CmPo2O5Br in I4/mmm was studied in DFT-r2SCAN, where its largest local spin moment inside an integration sphere equals 6.65 μ_B.